Task: estimate the DFT (r2SCAN) result for BaPtAl2(0 0 1) surface (Cmcm, #63) (3.7 Å slab).
Answer: work function 3.26 eV